First-principles data

## In5N2P2Sb (space group R3m), at 1 GPa
HSE06 results
calculated bandgap energy: 0.00 eV